Simulation summary

Formula; Case; Method; Remark; O 1s core-level shift with respect to Ru-bound O in gaseous RuO4 [eV]
bare, unpassivated amorphous InGaZnO4; O atom (bonded to Ru, and to Ga of the surface) of intact adsorbed RuO4, coverage 0.86 per nm²; HSE06 ΔSCF on r2SCAN+rVV10 geometries; "not checked against measurements; one small patch, and a learned potential made the glass; less sure, as electrons probably drifted into a level that the hole pulls down"; -2.57